First-principles data

Calculations on Nb3Hf4Lu3O20 (space group P-1, No. 2) with r²SCANh yield an average volume per atom of 11.7 Å³/atom.
Calculations on MoW4Ta4 (space group P-3m1, No. 164) with r²SCAN yield a compression modulus of 261 GPa.
Calculations on ScMnF6 (space group C2/m, No. 12) with HSE yield a HSE06 band gap of 3.12 eV.
With r²SCAN, we obtain for Al2YGdO6 (space group P21/m, No. 11) a formation enthalpy of -3.61 eV/atom.